Simulation summary

GGA-PBEsol predicts that indium-doped GaN, hexagonal BN-like polymorph with planarity enforced, 16.7% cation-site doping (-2% biaxial strain relative to the wurtzite phase's (0001) plane, one Ga40In8N48 SQS cell) (remark: not checked against measurements) has an energy above the wurtzite film of 610.6 meV per formula unit. HSE predicts that a Si vacancy near the nitrided SiO2/4H-SiC interfaces on both polar faces (3.2 Å into the 4H-SiC from interface 1, the Si face, (0001), of 4H-SiC against nitrided SiO2, at a site bonded to 4 C) (remark: one site in one model; this method missed its lab check) has an optical transition level for charge -2 → -3 above E_V of 4H-SiC of 3.13 eV, an energy gained by relaxing the defect in charge state -3 from the geometry of charge state -2 of 0.36 eV, an optical transition level for charge -3 → -2 above E_V of 4H-SiC of 2.43 eV, an energy gained by relaxing the defect in charge state -2 from the geometry of charge state -3 of 0.34 eV and a mass-weighted displacement ΔQ between charge states -2 and -3 of 0.8 amu^½ Å. optB88-vdW//rev-vdW-DF2 gives Al(CH3CH(CH2)CH3)2I adsorbed on Al/Cu-terminated η2-CuAl(001) (axes b < c < a) (remark: the same calculation in rev-vdW-DF2 missed its lab check) an adsorption energy E_ads (negative = bound) of -2.09 eV and a formation energy taking Al(s), CH4(g), HI(g) and H2(g) as the reference states of 1.79 eV. HSE06 on r2SCAN geometries gives a Zn atom (with a share of the trapped electrons; neighbours O at 1.91, 1.95 and 2.02 Å; nearest metal In at 2.60 Å; 2.06 Å from the defect) at an O vacancy with one H 3.1 Å away (charge -1; as H on metal; the missing O was bonded to 2 Ga and 1 Zn; the metals nearest to the vacant site are In at 1.8 Å, Zn at 2.1 Å, Ga at 2.7 Å, In at 3.0 Å and Ga at 3.1 Å) in amorphous In-Ga-Zn oxide (In:Ga:Zn = 1:1:2) (remark: such values missed their lab check; a learned potential made the glass; it may ionize in a larger cell; metals trap two of the electrons, and in HSE06 such forms are almost never as stable as charge +1) a ⁶⁷Zn quadrupolar coupling constant C_Q of 23.6 MHz and a η_Q of 0.38. r2SCAN+rVV10 gives an α-In2Se3-type monolayer of AlGaSe2Te with Se-Al-Te-Ga-Se stacking from the bottom (geometry optimized from a polar guess, CN 4 metal at the bottom and CN 6 metal at the top) (remark: not checked against measurements; rough, as the gap is nearly or fully closed; the polar form is unstable; another form is lower than the polar one) a valence band edge E_v at the zone centre relative to the vacuum above the top surface of -5.323 eV and a vacuum-aligned CBM at M (top-side vacuum reference) of -5.187 eV. rev-vdW-DF2 predicts that the band of the O-H stretch of weakly hydrogen-bonded OH bonded to Si (one mode per cell) at the reacting site after the step O-H* + Ir(MeCp)(chd) → O-Ir(chd)* + MeCpH (chd = 1,3-cyclohexadiene) on alpha-cristobalite SiO2 (101) surface carrying 4.9 × 10¹⁴ single silanols/cm² (A_cell = 1.6 nm²) (remark: the product may have lower forms) has a bond length averaged over the stretching bonds of 0.974 Å. PBEsol on r2SCAN geometries predicts that an extra Co atom in amorphous Si4O5N2 (mean over cells' lowest sites) (remark: not checked against measurements; a learned potential made the glass) has a charge-state transition level (+1/+2) referenced to the VBM of 0.46 eV. binary-encounter-Bethe (BEB) theory on G0W0 levels//ωB97X-D3(BJ) predicts that gaseous TeCl(NiPr2) (name: chloro(diisopropylamido)tellurium) (remark: not checked against measurements) has a total electron ionization cross section at 70 eV of 28.9 Å², a total electron ionization cross section at 100 eV of 27.7 Å², a total electron ionization cross section at 200 eV of 21.3 Å², a total electron ionization cross section at 500 eV of 12.2 Å² and a total electron ionization cross section at 1000 eV of 7.35 Å².